PBEsol ΔSCF on HSE06 geometries predicts that an In atom (bonded to 5 O at 2.06 to 2.34 Å; 5.3 Å from the defect's centre; 7.0 Å into the amorphous In3GaZn2O8 from the other interface) at an O vacancy with added N (charge +4; spin moment 1 μB; 6.9 Å into the amorphous In3GaZn2O8 from the interface) in a stack of bilayer of a-Al$_{2}$O$_{3}$ on top of a-In$_{3}$GaZn$_{2}$O$_{8}$ (remark: atoms' shifts narrowly missed their lab check; one small model of the interface; includes a wider rearrangement of the stack; an unsure alignment; atoms move off their sites) has an initial-state part of the In 3d shift (relative to the mean line inside the amorphous In3GaZn2O8 without the defect) of 0.49 eV and a final-state (screening) part of the In 3d shift (relative to the mean line inside the amorphous In3GaZn2O8 without the defect) of -0.03 eV.
LAK on r2SCAN geometries gives an O atom (bonded to 3 Ga at 1.89 to 1.96 Å) in amorphous oxide of In and Ga in the atomic ratio 1:2 (defect-free, quenched sample 4) (remark: such values missed their lab check; a learned potential made the glass) a quadrupole coupling C_Q of ¹⁷O of 5.56 MHz.
RPBE gives Au_5 cluster on the clean RuAl(110) surface (lowest form found, unreacted with the surface) (remark: the same calculation in r2SCAN+rVV10 missed its lab check) a binding energy per atom against isolated adatoms (positive if bound) of 0.07 eV, an energy per atom relative to the bulk metal of -0.29 eV, a binding energy per atom against free atoms (positive if bound) of 2.75 eV and an energy to split into adsorbed clusters of 3 and 2 atoms of 0.08 eV.
r2SCAN ΔSCF on r2SCAN+rVV10 geometries gives a Cl atom (bonded to Si; one of 3 alike) of intact adsorbed Si2Cl6 on bare monoclinic HfO2(-111) (coverage 0.76 per nm²) (remark: its lab check passed, but had no case like this; at best metastable, as a reacted form is lower) a core-level Cl 2p3/2 binding energy (from the vacuum level of the adsorbate-free surface, calibrated to one measured line) of 204.77 eV.
harmonic transition-state theory on rev-vdW-DF2 gives the reaction Mo(PhMe)2* + O* → Mo(PhMe)* + cyclo[C(CH3)(O)CHCHCHCHCH]* on Mo(110) precovered with 9.1 O per nm² (1.75 nm² cell) (remark: this method missed its lab check on clean surfaces' barriers; includes a transfer of charge that depends on the cell, and is probably overstated; the path may rise further; only an estimate, as no saddle converged; may be too fast, as any rise to the separated fragments isn't counted) a log10 of the forward rate constant in s⁻¹ (200 °C, per site at unit coverages) of -12.1, a log10 of the forward rate constant in s⁻¹ (300 °C, per site at unit coverages) of -7.8 and a log10 of the forward rate constant in s⁻¹ (400 °C, per site at unit coverages) of -4.9.
r2SCAN+rVV10 predicts that rock salt Al0.75Sc0.25N with Ca on 8.33% of the cation sites and Hf on 8.33% of the cation sites (stress-free, one quasi-random Al28Sc12Hf4Ca4N48 cell) (remark: not checked against measurements) has a lattice constant a of 4.299 Å.
r2SCAN predicts that one P atom captured by the N monovacancy in tantalum nitride (TaN) [P-6m2, hexagonal] (P next to 6 Ta and 8 N) has a shortest P-Ta distance of 2.33 Å, a shortest P-N distance of 2.93 Å and a distance of P from the nearest ideal N site (a vacated one) of 0.00 Å.
transition-state theory on HSE06-D3(BJ)//r2SCAN+rVV10 with a CCSD(T) cluster correction gives the etch step (*O)2SiF2 + CF3(g) → (*O)SiF2(CF3) + *O• (CF3• breaking the Si-O back bond, from the Si side; once the site has reacted with 1 HF) on a-SiO$_{2}$ with 4.1 F/nm² (at a site where one Si atom starts bonded to F at 1.56, F at 1.57, O at 1.60, O at 1.60 Å, 1.45 nm² cell) (remark: this method missed its lab check on barriers; one patch of a glass that a learned potential made; one site of one small amorphous model; semilocal DFT tends to lower or remove radicals' barriers; the surface is metastable, as it has a lower form) a log10 of the rate of crossing the barrier in s⁻¹ (from the gas at 1 Torr, per free site, 25 °C) of -45.0, a log10 of the rate of crossing the barrier in s⁻¹ (from the gas at 1 Torr, per free site, 250 °C) of -24.9, a log10 of the rate of crossing the barrier in s⁻¹ (from the gas at 1 Torr, per free site, 600 °C) of -13.9, a log10 of the rate constant of crossing the barrier in s⁻¹ (from the adsorbed state, 25 °C) of -37.1 and a log10 of the rate constant of crossing the barrier in s⁻¹ (from the adsorbed state, 250 °C) of -16.1.
r2SCAN on HSE06 geometries predicts that a Rh atom occupying a Ti lattice site in rutile titanium dioxide (charge +2, spin 3/2, about C2 symmetry, nucleus: O with 3 Ti at 1.94 to 1.99 Å, 3.44 Å from the atom with the most spin, mean of 2 alike) (remark: the ground state is unsure; in a test radical the isotropic part was over 25% off the all-electron value) has an isotropic ¹⁷O hyperfine coupling a of -2.20 MHz and an axial ¹⁷O hyperfine coupling b (A∥ = a + 2b) of -2.25 MHz.
RPBE gives tin at the (001) twist boundary (Σ5) of fcc iridium (1.35 solute atoms per nm²) (remark: the same calculation in r2SCAN missed its lab check) a segregation energy from its most stable site in bulk Ir (negative if bound) (most stable site) of -0.86 eV.
PBEsol gives Mo$_{\mathrm{i}}$ diffusion in theta-alumina [C2/m, monoclinic] (path: the lowest for long-range travel along one line, charge +2) (remark: a rival form or path lies close; not checked against measurements) a migration volume (positive if pressure raises the barrier) of 4.4 Å³.
r2SCAN+rVV10 gives the reaction O-H* + InCp → O-In* + CpH (first ligand exchange) on hydroxylated rutile-phase SnO$_{2}$(110) bearing 4.7 terminal and 4.7 bridging OH groups per nm² (1.29 nm² cell) (remark: a bond of the adsorbed molecule has already changed; sensitive to the slab's thickness) a zero-point correction to the adsorption energy before reaction of 0.03 eV.